Relaxed structures from a DFT study of these cases:
- HfCl4 adsorbed on a full inhibitor layer of benzenethiol (bound by PhSH → C6H5S* + ½ H2; 2.0 per nm²) on bare W(110)
- HfCl4 adsorbed on a full inhibitor layer of benzenethiol (bound by PhSH → C6H5S* + ½ H2; 2.0 per nm²), less one molecule per cell, on bare W(110)
- the reaction [C6H5S]* + HfCl4 → Cl* + [C6H5S]HfCl3* at a full inhibitor layer of benzenethiol (bound by PhSH → C6H5S* + ½ H2; 2.0 per nm²), less one molecule per cell, on bare W(110)

They can include metastable forms and reference structures, such as a clean host or a free molecule. Learned potentials proposed many of the starting structures, and made any amorphous part.

A slab (C12Cl4H10HfS2W84), relaxed in r2SCAN+rVV10 with the first 42 atoms held:
113
Lattice="12.9382 0 0 -5.9863 11.47 0 0 0 25" pbc="T T F"
W 3.862 0.273 6
W 11.586 0.819 6
W 6.373 1.365 6
W 1.159 1.912 6
W 8.883 2.458 6
W 3.669 3.004 6
W -1.545 3.55 6
W 6.179 4.096 6
W 0.965 4.643 6
W 8.69 5.189 6
W 3.476 5.735 6
W -1.738 6.281 6
W 5.986 6.827 6
W 0.772 7.374 6
W 8.497 7.92 6
W 3.283 8.466 6
W -1.931 9.012 6
W 5.793 9.558 6
W 0.579 10.104 6
W -4.635 10.651 6
W 3.09 11.197 6
W 0 0 8.235
W 7.724 0.546 8.235
W 2.51 1.092 8.235
W 10.235 1.639 8.235
W 5.021 2.185 8.235
W -0.193 2.731 8.235
W 7.531 3.277 8.235
W 2.317 3.823 8.235
W 10.042 4.37 8.235
W 4.828 4.916 8.235
W -0.386 5.462 8.235
W 7.338 6.008 8.235
W 2.124 6.554 8.235
W -3.09 7.101 8.235
W 4.635 7.647 8.235
W -0.579 8.193 8.235
W 7.145 8.739 8.235
W 1.931 9.285 8.235
W -3.283 9.832 8.235
W 4.441 10.378 8.235
W -0.772 10.924 8.235
W 3.852 0.251 10.462
W 11.58 0.807 10.481
W 6.358 1.365 10.46
W 1.16 1.92 10.492
W 8.88 2.452 10.484
W 3.68 3.003 10.477
W -1.554 3.533 10.455
W 6.194 4.092 10.46
W 0.957 4.659 10.477
W 8.692 5.185 10.495
W 3.473 5.734 10.46
W -1.721 6.28 10.479
W 5.971 6.808 10.465
W 0.777 7.381 10.453
W 8.487 7.927 10.476
W 3.275 8.467 10.5
W -1.936 9.007 10.46
W 5.792 9.543 10.469
W 0.576 10.094 10.492
W -4.646 10.659 10.455
W 3.094 11.194 10.471
W 4.989 2.153 12.577
W -0.387 5.46 12.594
W 4.665 7.617 12.636
W 7.146 8.703 12.587
W -0.812 10.921 12.637
W 6.954 11.451 12.601
W 7.664 0.546 12.657
W 2.479 1.068 12.675
W 10.245 1.624 12.707
W -0.218 2.718 12.67
W 7.534 3.259 12.653
W 2.312 3.846 12.685
W 10.046 4.327 12.673
W 4.849 4.904 12.717
W 7.332 5.954 12.675
W 2.117 6.584 12.708
W -3.078 7.097 12.684
W -0.561 8.198 12.713
W 1.943 9.336 12.699
W -3.309 9.851 12.72
W 4.466 10.33 12.724
S 1.466 2.417 14.529
S 8.982 5.68 14.526
C 3.914 6.367 14.621
C -1.567 9.667 14.617
C 3.867 3.901 14.809
C 2.421 3.95 14.844
C 1.739 5.223 14.826
C -3.044 7.239 14.841
C -1.603 7.212 14.825
C -3.748 8.505 14.785
Cl 7.145 1.858 14.874
C 4.632 5.114 14.901
C 2.468 6.459 14.891
H 4.475 7.271 14.922
C -0.832 8.421 14.891
C -3.011 9.739 14.892
H -1.009 10.575 14.92
Hf 3.001 11.368 15.029
H 4.329 2.964 15.123
H 0.695 5.203 15.139
H -1.146 6.272 15.132
H 8.143 8.493 15.1
Cl 5.133 10.145 15.241
Cl 10.386 1.923 15.253
H 5.555 5.128 15.466
H 2.092 7.282 15.488
H 0.07 8.462 15.487
H -3.413 10.558 15.474
Cl 1.759 10.104 16.621

A slab (C12Cl4H10HfS2W84), relaxed in r2SCAN+rVV10 with the first 42 atoms held:
113
Lattice="12.9382 0 0 -5.9863 11.47 0 0 0 25" pbc="T T F"
W 3.862 0.273 6
W 11.586 0.819 6
W 6.373 1.365 6
W 1.159 1.912 6
W 8.883 2.458 6
W 3.669 3.004 6
W -1.545 3.55 6
W 6.179 4.096 6
W 0.965 4.643 6
W 8.69 5.189 6
W 3.476 5.735 6
W -1.738 6.281 6
W 5.986 6.827 6
W 0.772 7.374 6
W 8.497 7.92 6
W 3.283 8.466 6
W -1.931 9.012 6
W 5.793 9.558 6
W 0.579 10.104 6
W -4.635 10.651 6
W 3.09 11.197 6
W 0 0 8.235
W 7.724 0.546 8.235
W 2.51 1.092 8.235
W 10.235 1.639 8.235
W 5.021 2.185 8.235
W -0.193 2.731 8.235
W 7.531 3.277 8.235
W 2.317 3.823 8.235
W 10.042 4.37 8.235
W 4.828 4.916 8.235
W -0.386 5.462 8.235
W 7.338 6.008 8.235
W 2.124 6.554 8.235
W -3.09 7.101 8.235
W 4.635 7.647 8.235
W -0.579 8.193 8.235
W 7.145 8.739 8.235
W 1.931 9.285 8.235
W -3.283 9.832 8.235
W 4.441 10.378 8.235
W -0.772 10.924 8.235
W 0.771 7.368 10.447
W 3.858 0.251 10.479
W 11.583 0.82 10.5
W 6.362 1.358 10.47
W 1.169 1.908 10.477
W 8.886 2.458 10.478
W 3.682 3.005 10.474
W -1.561 3.533 10.465
W 6.197 4.09 10.459
W 0.96 4.647 10.479
W 8.694 5.2 10.483
W 3.476 5.728 10.461
W -1.72 6.273 10.476
W 5.975 6.817 10.466
W 8.496 7.924 10.464
W 3.267 8.458 10.479
W -1.935 9.01 10.461
W 5.788 9.556 10.474
W 0.571 10.089 10.485
W -4.651 10.657 10.471
W 3.081 11.202 10.471
W 7.704 0.515 12.627
W 5.013 2.169 12.621
W 7.517 3.246 12.599
W -0.395 5.437 12.605
W 4.632 7.607 12.63
W 7.103 8.71 12.612
W 1.943 9.289 12.635
W 4.397 10.31 12.634
W 12.925 0.009 12.67
W 2.463 1.067 12.668
W 10.195 1.679 12.738
W -0.207 2.685 12.712
W 2.312 3.839 12.69
W 10.033 4.33 12.691
W 4.88 4.902 12.721
W 7.335 5.978 12.667
W 2.112 6.565 12.712
W -3.062 7.107 12.671
W -0.557 8.19 12.694
W -3.292 9.856 12.732
W -0.773 10.957 12.652
S 9 5.706 14.525
S 1.552 2.419 14.601
C 3.97 6.372 14.622
C -1.576 9.7 14.607
Cl 6.112 10.086 14.57
C 3.937 3.903 14.789
C 2.488 3.963 14.846
C -1.564 7.236 14.781
C -3.008 7.254 14.833
C 4.693 5.123 14.898
C 1.799 5.227 14.864
C 2.526 6.461 14.897
H 4.532 7.277 14.921
C -3.72 8.509 14.855
C -0.817 8.463 14.864
C -3.01 9.752 14.921
H -1.027 10.623 14.89
H 4.404 2.97 15.117
H -1.095 6.308 15.102
H 0.768 5.212 15.205
H 8.185 8.475 15.186
Cl 9.7 1.234 15.273
Hf -1.105 2.371 15.348
H 5.617 5.138 15.459
H 2.148 7.286 15.488
H 0.075 8.506 15.478
H -3.428 10.583 15.476
Cl -1.301 4.31 16.67
Cl -0.194 0.844 16.919
